First-principles data

## K3Tb3PaS8 (space group R-3m)
HSE06 results
remark: 4f levels left out
calculated direct band gap: 1.77 eV

## V2O3F3 (space group P1, No. 1)
r²SCAN+U results
calculated direct band gap: 1.51 eV